Calculated properties

We ran AMSET without the carriers' screening of phonons (r2SCAN's bands fitted to HSE06's, with spin-orbit coupling) on AgAuAs₂Te₂ (P2₁/c) (temperature: 600, bands: hse06, carriers: holes, doping: 19) and found that its rate at which polar phonons scatter holes in the pure crystal at 600 K is 17.2 per ps and its Seebeck coefficient with 10¹⁹ holes per cm³ at 600 K by AMSET is 439 μV/K.
When PbLaInTe3 (Imm2) (temperature: 600, bands: hse06, carriers: holes, doping: 19) is calculated with AMSET without the carriers' screening of phonons (r2SCAN's bands fitted to HSE06's, with spin-orbit coupling), the rate at which polar phonons scatter holes in the pure crystal at 600 K is 177.8 per ps and the Seebeck coefficient with 10¹⁹ holes per cm³ at 600 K by AMSET is 376 μV/K.
We ran AMSET (r2SCAN's bands fitted to HSE06's, with spin-orbit coupling) on tetraphosphorus triselenide (R3m) (temperature: 600, bands: hse06, carriers: holes, doping: 21) and found that its rate at which polar phonons scatter holes in the pure crystal at 600 K is 37.7 per ps.
When AuAsTe (C2/c) (temperature: 600, bands: hse06, carriers: holes, doping: 19) is calculated with AMSET without the carriers' screening of phonons (r2SCAN's bands fitted to HSE06's, with spin-orbit coupling), the rate at which polar phonons scatter holes in the pure crystal at 600 K is 8.4 per ps and the Seebeck coefficient with 10¹⁹ holes per cm³ at 600 K by AMSET is 413 μV/K.
We ran AMSET without the carriers' screening of phonons (r2SCAN's bands fitted to HSE06's, with spin-orbit coupling) on ordered PbAs₀.₂₅P₀.₇₅ (P-3) (temperature: 600, bands: hse06, carriers: holes, doping: 19) and found that its rate at which polar phonons scatter holes in the pure crystal at 600 K is 32.8 per ps and its Seebeck coefficient with 10¹⁹ holes per cm³ at 600 K by AMSET is 465 μV/K.
We ran AMSET without the carriers' screening of phonons (r2SCAN's bands fitted to HSE06's, with spin-orbit coupling) on Na₂ZnPbSn₄ (P1) (temperature: 600, bands: hse06, carriers: holes, doping: 19) and found that its rate at which polar phonons scatter holes in the pure crystal at 600 K is 19.9 per ps and its Seebeck coefficient with 10¹⁹ holes per cm³ at 600 K by AMSET is 354 μV/K.
When KGaSb4 (Pnma) (temperature: 600, bands: hse06, carriers: holes, doping: 19) is calculated with AMSET without the carriers' screening of phonons (r2SCAN's bands fitted to HSE06's, with spin-orbit coupling), the rate at which polar phonons scatter holes in the pure crystal at 600 K is 42.5 per ps and the Seebeck coefficient with 10¹⁹ holes per cm³ at 600 K by AMSET is 292 μV/K.
We ran AMSET without the carriers' screening of phonons (r2SCAN's bands fitted to HSE06's, with spin-orbit coupling) on Se₃S (P3₁21) (temperature: 600, bands: hse06, carriers: holes, doping: 19) and found that its rate at which polar phonons scatter holes in the pure crystal at 600 K is 40.4 per ps and its Seebeck coefficient with 10¹⁹ holes per cm³ at 600 K by AMSET is 474 μV/K.
We ran AMSET without the carriers' screening of phonons (r2SCAN's bands fitted to HSE06's, with spin-orbit coupling) on Se₂S (P2/c) (temperature: 600, bands: hse06, carriers: holes, doping: 19) and found that its rate at which polar phonons scatter holes in the pure crystal at 600 K is 13.7 per ps and its Seebeck coefficient with 10¹⁹ holes per cm³ at 600 K by AMSET is 445 μV/K.
When CdGe₆Te₇ (R3) (temperature: 600, bands: hse06, carriers: holes, doping: 19) is calculated with AMSET without the carriers' screening of phonons (r2SCAN's bands fitted to HSE06's, with spin-orbit coupling), the rate at which polar phonons scatter holes in the pure crystal at 600 K is 48.7 per ps and the Seebeck coefficient with 10¹⁹ holes per cm³ at 600 K by AMSET is 402 μV/K.
When Se₅S (C2) (temperature: 600, bands: hse06, carriers: holes, doping: 19) is calculated with AMSET without the carriers' screening of phonons (r2SCAN's bands fitted to HSE06's, with spin-orbit coupling), the rate at which polar phonons scatter holes in the pure crystal at 600 K is 41.9 per ps and the Seebeck coefficient with 10¹⁹ holes per cm³ at 600 K by AMSET is 504 μV/K.
We ran AMSET without the carriers' screening of phonons (r2SCAN's bands fitted to HSE06's, with spin-orbit coupling) on ordered PbSb₀.₂₅P₀.₇₅ (P-3) (temperature: 600, bands: hse06, carriers: holes, doping: 19) and found that its rate at which polar phonons scatter holes in the pure crystal at 600 K is 39.0 per ps and its Seebeck coefficient with 10¹⁹ holes per cm³ at 600 K by AMSET is 485 μV/K.
We ran AMSET without the carriers' screening of phonons (r2SCAN's bands fitted to HSE06's, with spin-orbit coupling) on OsMo₂Te₄ (P-1) (temperature: 600, bands: hse06, carriers: holes, doping: 19) and found that its rate at which polar phonons scatter holes in the pure crystal at 600 K is 7.1 per ps and its Seebeck coefficient with 10¹⁹ holes per cm³ at 600 K by AMSET is 350 μV/K.
When AuAlSnTe₄ (I-4) (temperature: 600, bands: hse06, carriers: holes, doping: 19) is calculated with AMSET without the carriers' screening of phonons (r2SCAN's bands fitted to HSE06's, with spin-orbit coupling), the rate at which polar phonons scatter holes in the pure crystal at 600 K is 45.5 per ps and the Seebeck coefficient with 10¹⁹ holes per cm³ at 600 K by AMSET is 363 μV/K.